Within SCC-DFTB (tight binding), R8 Si (space group R-3) (remark: without LO-TO splitting) is found to have a top optical phonon of 484 cm⁻¹. In experiments on Si (Fd-3m), the highest zone-centre phonon is 520 cm⁻¹ (Raman scattering).
Hf₂LaZr (space group Pmm2) was studied in PET-OMat-S (machine-learned potential) (remark: without LO-TO splitting), where its top optical phonon equals 134 cm⁻¹.